DFT results

| crystal | space group | system | functional | remark | result | observed |
|---|---|---|---|---|---|---|
| Rb₂SeS₂ | Cmc2₁ | - | derived from AMSET without the carriers' screening of phonons (r²SCAN's bands fitted to HSE06's, with spin-orbit coupling), and from the phonons' Boltzmann equation (r²SCAN+rVV10) | - | peak n-type ZT at 600 K with the lattice thermal conductivity scaled from 300 K 0.411 | - |
| Tb₂OSeF₂ | P6₃/m | - | r²SCAN | 4f moments left out | net spin moment 0.00 μ_B/atom | - |
| Ni₃Zn | Pm3̄m | - | r²SCAN, with independent particles | - | optical constant k of the film at 193 nm 1.80; thin-film refractive index (n) at λ = 193 nm 1.20 | - |
| KCuZrS₃ | Cmcm | - | r²SCAN+rVV10 | - | average volume per atom 21.1 Å3/atom | - |
| BaFeN₂ | Cmce | - | HSE06 | - | theoretical energy band gap 1.45 eV | - |
| NiNbO4 | I41md | - | r²SCAN | - | net spin moment 0.17 μ_B/atom | - |
| La₂AlVO₆ | P2₁/c | - | r²SCAN+U | - | maximum on-site magnetic moment 1.48 μB; μ_0M_s 0.00 T; ferromagnetic stabilization energy relative to the lowest competing magnetic order -5 meV per magnetic atom | - |
| TiV6Ge | Pm-3 | (201) surface | r²SCAN | - | vacuum work function 4.35 eV | - |
| AuCu3-type USn₃ | - | - | r²SCAN | - | bulk modulus B 65 GPa | - |
| Ru₃GaGe₂ | P4/mmm | - | r²SCAN | - | r2SCAN plasma frequency 6.44 eV; electrical resistivity of a square nanowire 8 nm wide at 300 K (r2SCAN) 17.0 uOhm cm; phonon-limited resistivity at 77 K from the Ziman formula (r2SCAN) 1.27 uOhm cm; Drude relaxation time at 300 K (r2SCAN) 16.5 fs; r2SCAN phonon-limited TCR at 300 K 0.356 % per K; maximum-to-minimum directional resistivity ratio from the r²SCAN functional 1.18 | - |
| Sc₂O | Fd3̄m | - | r²SCAN | - | D_calc 3.78 g/cc; ΔE vs. competing phases 83 meV per atom; cohesive energy 5.69 eV atom⁻¹; DOS at EF 0.55 per eV per atom | - |
| CrB-type vanadium monoboride | Cmcm | - | r²SCAN | - | width of the photon-energy range with indefinite permittivity 0.00 eV; chroma √(a*² + b*²) 5; L* 75; CIELAB red–green component 5; b* component in CIE L*a*b* color space 1; minimum plasma frequency over polarization directions 3.49 eV | - |
| Cu₂MoO₅ | C2/m | - | r²SCANh | - | formation energy per atom -1.42 eV atom⁻¹ | - |
| CsSbSe2 | P21/c | - | r²SCAN+rVV10 | - | theoretical energy band gap 1.54 eV | - |
| Sb₂TeSe₂ | R3̄m | - | r²SCAN+rVV10 | - | bulk modulus B 34 GPa | - |
| Nd4As3Te | Cmmm | - | r²SCAN+rVV10 | - | D_calc 6.81 g/cc; ΔE vs. competing phases 14 meV per atom; DOS at EF 0.23 per eV per atom | - |
| MnRhGe₄ | I4/mcm | (001) surface | r²SCAN | - | specific surface energy 0.83 J/m^2 | - |
| CaMgGe2O6 | C2/c | - | r²SCAN | - | r2SCAN-BTE phonon thermal conductivity at 300 K, maximised over all directions 7.41 W/(m·K) | - |
| PbY₂Te₄ | C2/m | (100) surface | r²SCAN+rVV10 | - | specific surface energy 0.28 J/m^2 | - |
| Zr₂RuGa₃ | Cm | - | r²SCAN | - | D_calc 7.84 g/cc; ΔE vs. competing phases 86 meV per atom; cohesive energy 4.95 eV atom⁻¹; DOS at EF 0.49 per eV per atom | - |
| zircon-type ScPO4 | I41/amd | (100) surface | r²SCAN | - | specific surface energy 0.75 J/m^2 | - |
| Bi2SeS2 | R-3m | start: r²SCAN, carriers: electrons | G0W0@r²SCAN, with spin-orbit coupling where it matters, averaged at 300 K, over all directions | - | ⟨me*⟩ (G₀W₀) 0.20 mₑ | - |
| tetragonal rutile tin(IV) oxide | - | - | r²SCAN | - | electron density-of-states effective mass 0.22 mₑ; m*_DOS,h 1.52 mₑ; minimum energy separation to the next conduction band for states near the CBM 4.90 eV; electron effective mass in the lightest direction 0.20 mₑ; heaviest principal electron mass 0.24 mₑ; magnitude of the exchange splitting of the conduction band edge 0.00 eV | electron mass 0.3 m_e (density-of-states) |
| Sc₄Ga₃Sn | Imm2 | - | r²SCAN | - | D_calc 5.05 g/cc; ΔE vs. competing phases 28 meV per atom; cohesive energy 4.15 eV atom⁻¹; DOS at EF 0.76 per eV per atom | - |